Simulation summary

When 2H-silicon (+2.4% [0001] uniaxial strain) is calculated with DFT-PBEsol, the lowest optical phonon at the zone centre (negative if imaginary) is 104.0 cm⁻¹.

We ran PET-MAD-S 1.6 (machine-learned potential) on Na3ScF2Br4 (I4/mmm, no. 139) and found that its lowest optical phonon at the zone centre (negative if imaginary) is -55.52 cm⁻¹.

We ran PET-OMAD-S (machine-learned potential) on Cd3Hg3S4Se2 (P3m1, no. 156) and found that its lowest optical phonon at the zone centre (negative if imaginary) is 16.24 cm⁻¹.

When CaAl2Si2-type BaCd2As2 is calculated with vdW-DF, the lowest optical phonon at the zone centre (negative if imaginary) is 55.72 cm⁻¹.

When In2CN (R-3m, no. 166) is calculated with DFT (LDA), the lowest optical phonon at the zone centre (negative if imaginary) is 115.3 cm⁻¹.

We ran SevenNet-0+D3(BJ) (machine-learned potential) on wurtzite cadmium selenide (+1.5% biaxial strain in (0001), no Poisson relaxation) and found that its lowest optical phonon at the zone centre (negative if imaginary) is 34.46 cm⁻¹.

When antimony sulfide (R-3m, no. 166) is calculated with DFT (LDA), the lowest optical phonon at the zone centre (negative if imaginary) is 60.76 cm⁻¹.

When Cu2O (Pn-3m) is calculated with PBE+D3, the lowest optical phonon at the zone centre (negative if imaginary) is 55.34 cm⁻¹.

We ran DFT-PBE on ordered Ba0.5Ca0.5SnO3 (P4/mmm, no. 123) and found that its lowest optical phonon at the zone centre (negative if imaginary) is -125.4 cm⁻¹, its mean electronic relative permittivity is 4.656 and its long-wavelength refractive index (mean over directions) is 2.158.

We ran SevenNet-l3i5 (machine-learned potential) on RbNbS3 (Amm2, no. 38) and found that its lowest optical phonon at the zone centre (negative if imaginary) is 60.11 cm⁻¹.

When PbCdSeTe (R3m, no. 160) is calculated with RPBE, the lowest optical phonon at the zone centre (negative if imaginary) is 41.71 cm⁻¹.

We ran DFT-PBEsol on Na2PtCl6 (Fm-3m, no. 225) and found that its lowest optical phonon at the zone centre (negative if imaginary) is -81.01 cm⁻¹, its mean electronic relative permittivity is 3.620, its long-wavelength refractive index (mean over directions) is 1.903 and its birefringence (extraordinary less ordinary index) is 0.000.

When ordered InP0.25As0.5Sb0.25 (Cm, no. 8) is calculated with DFT-PBEsol, the lowest optical phonon at the zone centre (negative if imaginary) is 35.88 cm⁻¹.

When Au2In3Sb (R3m, no. 160) is calculated with PET-OMAD-S (machine-learned potential), the lowest optical phonon at the zone centre (negative if imaginary) is 22.29 cm⁻¹.

When a nanosheet of SnPbSSe is calculated with PET-MAD-S 1.6 (machine-learned potential), the lowest optical phonon at the zone centre (negative if imaginary) is -35.83 cm⁻¹.

When Mn3PO7 (R3m, no. 160) is calculated with DFT (r2SCAN), the lowest optical phonon at the zone centre (negative if imaginary) is -90.26 cm⁻¹.